Simulation summary

- WMoIr2Co4 (Amm2): r²SCAN crystallographic density Dx 14.75 g/cm^3, nearest-neighbor distance averaged over all atoms 2.568 angstrom, unit cell dimension a 4.218 angstrom, b-axis lattice constant 5.288 angstrom, length of lattice vector c 9.086 angstrom, ⟨d⟩ from the W site to its 12 NNs 2.619 angstrom
- HfSn3O8 (P422): HSE06 crystallographic density Dx 8.320 g/cm^3, nearest-neighbor distance averaged over all atoms 2.026 angstrom, unit cell dimension a 5.136 angstrom, length of lattice vector c 5.013 angstrom, average first-shell bond length around the Sn site 2.096 angstrom
- Cr3Pt13 (Amm2): PBEsol (remark: not the ground state) crystallographic density Dx 19.17 g/cm^3, nearest-neighbor distance averaged over all atoms 2.663 angstrom, unit cell dimension a 7.759 angstrom, b-axis lattice constant 7.709 angstrom, length of lattice vector c 7.799 angstrom, ⟨d⟩ from the Pt site to its 12 NNs 2.748 angstrom
- Ca4In4AsP3 (Pm): r²SCAN crystallographic density Dx 4.208 g/cm^3, nearest-neighbor distance averaged over all atoms 2.726 angstrom, unit cell dimension a 7.238 angstrom, b-axis lattice constant 4.606 angstrom, length of lattice vector c 9.321 angstrom, conventional unit cell angle β 90.46 °
- Ag2Cu3NiSn2 (Pm): r²SCAN crystallographic density Dx 9.446 g/cm^3, nearest-neighbor distance averaged over all atoms 2.652 angstrom, unit cell dimension a 4.672 angstrom, b-axis lattice constant 4.412 angstrom, length of lattice vector c 5.992 angstrom, conventional unit cell angle β 90.08 °
- Co2WGe3 (P-4m2): r²SCAN crystallographic density Dx 9.830 g/cm^3, nearest-neighbor distance averaged over all atoms 2.414 angstrom, unit cell dimension a 3.963 angstrom, length of lattice vector c 5.588 angstrom, ⟨d⟩ from the Ge site to its 4 NNs 2.436 angstrom
- Cd3Hg5S4Se4 (P3m1): r²SCAN crystallographic density Dx 6.732 g/cm^3, nearest-neighbor distance averaged over all atoms 2.591 angstrom, unit cell dimension a 4.269 angstrom, length of lattice vector c 27.89 angstrom, ⟨d⟩ from the Hg site to its 4 NNs 2.620 angstrom
- Pb3Hg2SSe4 (R3m): r²SCAN crystallographic density Dx 8.587 g/cm^3, nearest-neighbor distance averaged over all atoms 2.929 angstrom, unit cell dimension a 4.239 angstrom, length of lattice vector c 51.09 angstrom, ⟨d⟩ from the Hg site to its 6 NNs 2.895 angstrom
- VRu2NbN4 (P3m1): r²SCAN crystallographic density Dx 8.332 g/cm^3, nearest-neighbor distance averaged over all atoms 2.046 angstrom, unit cell dimension a 2.857 angstrom, length of lattice vector c 11.34 angstrom, ⟨d⟩ from the Nb site to its 6 NNs 2.241 angstrom
- MnNi6Sn (P4/mmm): r²SCAN crystallographic density Dx 9.150 g/cm^3, nearest-neighbor distance averaged over all atoms 2.519 angstrom, unit cell dimension a 3.646 angstrom, length of lattice vector c 7.177 angstrom, ⟨d⟩ from the Sn site to its 12 NNs 2.605 angstrom
- Ru5NiSi6 (C2/m): PBEsol crystallographic density Dx 8.318 g/cm^3, nearest-neighbor distance averaged over all atoms 2.480 angstrom, unit cell dimension a 12.24 angstrom, b-axis lattice constant 4.110 angstrom, length of lattice vector c 7.074 angstrom, conventional unit cell angle β 124.7 °
- BeNa2SiTeSe3 (P1): PBEsol crystallographic density Dx 3.788 g/cm^3, nearest-neighbor distance averaged over all atoms 2.423 angstrom, unit cell dimension a 6.289 angstrom, b-axis lattice constant 6.425 angstrom, length of lattice vector c 6.506 angstrom, ⟨d⟩ from the Na site to its 4 NNs 2.973 angstrom
- Y2NiZn3 (Pmm2): PBEsol crystallographic density Dx 6.401 g/cm^3, nearest-neighbor distance averaged over all atoms 2.612 angstrom, unit cell dimension a 3.542 angstrom, b-axis lattice constant 4.263 angstrom, length of lattice vector c 7.435 angstrom, ⟨d⟩ from the Y site to its 12 NNs 3.042 angstrom
- Pt2Ga2Sn (P-3m1): PBEsol crystallographic density Dx 11.97 g/cm^3, nearest-neighbor distance averaged over all atoms 2.526 angstrom, unit cell dimension a 4.424 angstrom, length of lattice vector c 5.306 angstrom, ⟨d⟩ from the Pt site to its 11 NNs 2.844 angstrom
- HfTiNb2Se2Te6 (P1): r2SCAN+D3(BJ) crystallographic density Dx 6.953 g/cm^3, nearest-neighbor distance averaged over all atoms 2.687 angstrom, unit cell dimension a 7.428 angstrom, b-axis lattice constant 7.433 angstrom, length of lattice vector c 7.614 angstrom, ⟨d⟩ from the Nb site to its 6 NNs 2.745 angstrom
- ScWN3 (R3c): r²SCAN crystallographic density Dx 7.733 g/cm^3, nearest-neighbor distance averaged over all atoms 1.940 angstrom, unit cell dimension a 5.330 angstrom, length of lattice vector c 14.18 angstrom, ⟨d⟩ from the Sc site to its 6 NNs 2.233 angstrom